First-principles data

At the r²SCAN+D4 level, a sheet of brucite (MgH2O2) (2 layers) shows an electron affinity of 0.61 eV.

At the rSCAN level, the (010) facet of hafnium silicate (Cmmm, orthorhombic) (13.1 Å film) shows an electron affinity of 5.38 eV.

According to PBE+D3(BJ), the (11-20) facet of CdZnS2 (R3m, rhombohedral) (3.9 Å film) has an electron affinity of 3.61 eV.

At the LDA level, a sheet of CrPCl (P3m1, trigonal) (1 layer) (remark: doubtful) shows an electron affinity of 5.46 eV.

At the r²SCAN level, a sheet of W2MoTe2S2Se2 shows an electron affinity of 3.78 eV.

According to GGA-PBEsol, the (10-10) facet of hexagonal cesium cadmium bromide (13.2 Å film) has an electron affinity of 2.73 eV.

According to LDA, a sheet of MoSSe (P63mc, hexagonal) (1 layer) (remark: doubtful) has an electron affinity of 3.65 eV.

At the LDA level, the (111) facet of cubic diamond (carbon) (10.3 Å film, hydrogen-capped) shows an electron affinity of 1.02 eV.